DFT results

crystal & theory & result \\
\hline
NV⁻ center in 3C-SiC with one side and two back Sn atoms under (+2, +2, −1)% strain & VASP (PBE) & zero-field splitting D 1501 MHz; contact hyperfine parameter a for ¹³C on site C1 94.6 MHz; anisotropic HFCC b of ¹³C at C1 18.0 MHz \\
diamond NV⁻ (cap Si, ε = (+2, +2, 0)%) & our DFT code (PBE, 216 sites) & zero-field splitting D 1825 MHz; rhombic zero-field splitting parameter E 274 MHz; contact hyperfine parameter a for ¹³C on site C1 111 MHz; anisotropic HFCC b of ¹³C at C1 30.3 MHz \\
3C-SiC:ClV⁺ with back C and strain (%) = (−1.3, −1.3, 0) & VASP (HSE06) & zero-field splitting D 2664 MHz; rhombic zero-field splitting parameter E 572 MHz; contact hyperfine parameter a for ¹³C on site C1 60.5 MHz; anisotropic HFCC b of ¹³C at C1 30.8 MHz \\